Calculated properties

formula; symmetry; case; theory; EA [eV]
SnGe4Si; P3m1; (11-20) surface, 8.3 Å film, hydrogen-capped; r2SCAN+D3(BJ)-ATM; 3.27
BaSnS2; P2_1/c; (010) slab, d_slab = 12.0 Å; r2SCAN; 1.76
6H-CdI2; P-3m1; isolated sheet, 2-layer stack; r2SCAN+D3(BJ); 3.82
Mg3ZnSe4; R-3m; (11-20) slab, d_slab = 7.6 Å; PBE+D3(BJ); 3.63